First-principles data

cubic BN in F-43m, Na interstitial (Na<sub>i</sub>) | r²SCAN with HSE06 band edges (remark: the carriers may be the host's own; a lower state may be missing; a further charge may be stable) | highest stable charge state: 1 e | lowest thermodynamically stable charge state: 0.00 e
amorphous SiO<sub>2</sub> with 4.1 OH/nm², inhibitor layer of hexanethiol (bound by HexSH + OH* → C6H13S* + H2O), 1.45 nm² periodic slab model | HSE06-D3(BJ)//r²SCAN+rVV10 (remark: r2SCAN+rVV10 missed its lab check on layers' densities and losses; one patch of a glass that a learned potential made; the slab has a lower form; this layer may not form) | reaction energy per molecule for raising the grafting density from 0 to 0.7 nm⁻²: -0.21 eV | reaction energy per molecule for raising the grafting density from 0.7 to 1.4 nm⁻²: 0.11 eV | reaction energy per molecule for raising the grafting density from 1.4 to 2.1 nm⁻²: -0.03 eV | reaction energy per molecule for raising the grafting density from 2.1 to 2.8 nm⁻²: 0.24 eV
removal of one iodine atom from an isolated GeI<sub>2</sub> molecule to leave GeI | ωB97M-V//ωB97X-D3(BJ) (remark: not checked against measurements) | BDE at 0 K: 2.56 eV
reaction PtCl2(CO)2* + Si* → PtCl(CO)2* + SiCl* on Si-terminated PtSi(011) (axes b < a < c) | harmonic transition-state theory on r²SCAN+rVV10//rev-vdW-DF2 (remark: the same calculation in rev-vdW-DF2 missed its lab check on barriers; a pose with a barely broken bond is lower; the saddle has no imaginary mode on a rigid slab) | lg(k<sub>f</sub>/s⁻¹) at 200 °C, site-normalised, unit coverages: 10.6 | lg(k<sub>f</sub>/s⁻¹) at 300 °C, site-normalised, unit coverages: 10.6 | lg(k<sub>f</sub>/s⁻¹) at 400 °C, site-normalised, unit coverages: 10.7
gaseous SiHCl2, name: dichlorosilyl radical | CCSD(T)//ωB97X-D3(BJ) | adiabatic ionisation potential (AIP): 7.77 eV | adiabatic electron affinity EA_ad: 2.34 eV
clean anatase TiO<sub>2</sub>(101) surface, ordered monolayer of the thiol C6H6S (R-SH → RS* + H*, R = phenyl, H* on a surface anion), 5.17 molecules per square nanometre, with 2 in the computational cell | rev-vdW-DF2 (remark: this kind of calculation missed its lab check; such tilts were far too large) | average chain tilt angle with respect to the surface normal: 17 °
gas-phase dissociative ionization e⁻ + Ir(OMe)2 → Ir(OMe)⁺ + OCH3 + 2 e⁻ | B2GP-PLYP-D3(BJ)//ωB97X-D3(BJ) (remark: not checked against measurements; a ground state's spin is unsure) | thermochemical onset at 0 K: 11.97 eV
bare Ge(100) in the p(2×2) buckled-dimer reconstruction, SiH2Cl2 adsorbed, 1.28 nm² periodic slab model | transition-state theory on rev-vdW-DF2//r²SCAN+rVV10 (remark: this method missed its lab check on desorption) | activation energy for molecular desorption from the Arrhenius equation at 250 °C: 0.31 eV | base-10 logarithm of the rate constant for desorption of the intact molecule in s⁻¹ at 150 °C: 12.3 | base-10 logarithm of the rate constant for desorption of the intact molecule in s⁻¹ at 250 °C: 13.0
freestanding Hf<sub>0.5</sub>Zr<sub>0.5</sub>O<sub>2</sub> membrane with (100) faces and 2 cation layers, derived from the polar oIII polymorph (Pca2_1), c-axis polarization, plane-by-plane Hf/Zr alternation, top and bottom each with 2 × (2 F in place of one O) per 26 Å² cell | PBEsol on r²SCAN+rVV10 geometries (remark: not checked against measurements; rough, as the bare film leaves this phase) | oxygen-to-fluorine substitution energy of the bare film per O replaced by 2 F (reactant HF, byproduct H<sub>2</sub>O, negative if favorable): -1.885 eV
orthorhombic LuAlB<sub>4</sub> in Pbam, at the r2SCAN equilibrium geometry, lattice constants ordered c < a < b | LAK + Boltzmann transport with a constant mean free path (remark: not checked against measurements) | three-axis average of the transverse orbital MR at a field-mean free path product of 100 T nm: 4.2 % | three-axis average of the transverse orbital MR at a field-mean free path product of 1000 T nm: 68 % | longitudinal Lorentz-force magnetoresistance Δρ/ρ<sub>0</sub> (three-axis mean, B × mean free path = 100 T nm): 2.0 % | longitudinal Lorentz-force magnetoresistance Δρ/ρ<sub>0</sub> (three-axis mean, B × mean free path = 1000 T nm): 23 %
gas-phase oxidative addition Rh(MeCp) + HI → RhH(MeCp)I | collision theory for hard spheres 5 Å across (remark: not checked against measurements; no saddle was found, and the real rate may be far lower; needs a change of spin, so may be far slower; may be far slower at low pressure) | log10 k (upper bound, k in cm³ molecule⁻¹ s⁻¹, singlet path, high-pressure limit, 100 °C): -9.6 | log10 k (upper bound, k in cm³ molecule⁻¹ s⁻¹, singlet path, high-pressure limit, 200 °C): -9.5 | log10 k (upper bound, k in cm³ molecule⁻¹ s⁻¹, singlet path, high-pressure limit, 300 °C): -9.5 | log10 k (upper bound, k in cm³ molecule⁻¹ s⁻¹, singlet path, high-pressure limit, 400 °C): -9.5
otherwise clean Si0.75Ge0.25(001)-2×1, strained to the lattice of Si (−1.0%), reaction Cl* + H* → HCl(g) (recombinative desorption) at neighbouring atoms of two dimers in one row (Si-Cl and Si-H), 2.36 nm² cell | r²SCAN+rVV10 (remark: one random arrangement of the alloy; the saddle may be that of another motion) | d(Cl–H) at the TS (bond formed): 1.29 Å | d(Si–H) at the TS (bond cleaved): 3.62 Å | d(Si–Cl) at the TS (bond cleaved): 2.70 Å | lower bound on ν‡ (imaginary mode, absolute value): 238 cm-1